{"compound": "Fe4NiPt3", "space_group": "P4/mmm", "method": "DFT-HSE06", "density of states within about 0.2 eV of the Fermi level [states/eV per atom]": 0.453, "spin polarisation near the Fermi level [%]": -53.83, "largest spin moment on one atom [μB]": 3.417}
{"compound": "CuGeHf2", "system": "(010)-oriented slab, ~8 Å thick, indexed on the ordered crystal's axes", "method": "DFT-HSE06", "density of states within about 0.2 eV of the Fermi level [states/eV per atom]": 0.481}
{"compound": "Pd3Zr", "space_group": "I4/mmm", "system": "(100) surface plane, 5.9 Å thick film", "method": "DFT-r2SCAN", "density of states within about 0.2 eV of the Fermi level [states/eV per atom]": 0.688}
{"compound": "MnTi2V2", "space_group": "I4/mmm", "method": "r2SCAN+rVV10", "density of states within about 0.2 eV of the Fermi level [states/eV per atom]": 1.043}
{"compound": "C3OTi4", "space_group": "R-3m", "method": "DFT (LDA)", "density of states within about 0.2 eV of the Fermi level [states/eV per atom]": 0.378}
{"compound": "FePdSb4", "space_group": "P21/c", "system": "(001) surface plane, 12.8 Å thick film", "method": "optB88-vdW", "density of states within about 0.2 eV of the Fermi level [states/eV per atom]": 0.549}
{"compound": "Bi2La3Te", "space_group": "Immm", "method": "DFT-PBEsol", "density of states within about 0.2 eV of the Fermi level [states/eV per atom]": 0.383, "shear modulus (Hill average) [GPa]": 29.23, "Young's modulus (Hill average) [GPa]": 74.67, "Poisson's ratio (Hill average)": 0.277, "longitudinal speed of sound in a polycrystal [km/s]": 3.499, "transverse speed of sound in a polycrystal [km/s]": 1.943}
{"compound": "Pt3V2Zn", "space_group": "P4/mmm", "system": "(110) surface plane, 3.8 Å thick film", "method": "BLYP", "density of states within about 0.2 eV of the Fermi level [states/eV per atom]": 1.179}
{"compound": "Ni2Si", "system": "(100) film, about 8 Å thick, with Pt for the outermost Ni", "method": "DFT-HSE06", "density of states within about 0.2 eV of the Fermi level [states/eV per atom]": 0.211}
{"compound": "Pt2Sc3", "space_group": "P-3m1", "system": "(10-10) surface plane, 7.9 Å thick film", "method": "DFT (LDA)", "density of states within about 0.2 eV of the Fermi level [states/eV per atom]": 0.853}
{"compound": "Hf2MgNi2", "space_group": "P4/mbm", "system": "(100) surface plane, 7.2 Å thick film", "method": "DFT-r2SCAN", "density of states within about 0.2 eV of the Fermi level [states/eV per atom]": 0.758}
{"compound": "Al3IrRu2Sc3", "space_group": "P-62m", "system": "(10-10) surface plane, 17.6 Å thick film", "method": "rev-vdW-DF2", "density of states within about 0.2 eV of the Fermi level [states/eV per atom]": 0.582}